Calculated properties

## TiN in Fm-3m, Ni migration by the vacancy mechanism, on Ti's site, paired with a vacancy of Ti
optB86b-vdW on r2SCAN geometries results
remark: not checked against measurements; activation energies built on it missed their lab check
energy of the highest solute–vacancy exchange transition state above the lowest-energy solute–vacancy pair: 0.12 eV